Calculated properties

* InCu (P6_3/mmc): r2SCAN net magnetic moment 0.0 μB/atom